crystal & system & method & remark & stable charge with the Fermi level at the VBM of orthorhombic Hf0.5Zr0.5O2 [e] & stable charge with the Fermi level at the CBM of orthorhombic Hf0.5Zr0.5O2 [e] \\
\hline
missing oxygen atom with 2 added hydrogen atoms near the interface of o-Hf0.5Zr0.5O2(100) on a-SiO2 & 5.7 Å into the amorphous SiO2 from interface 1 & r2SCAN & one site in one model; shallow levels aren't counted; includes a wider rearrangement of the stack & 2 & 0.00 \\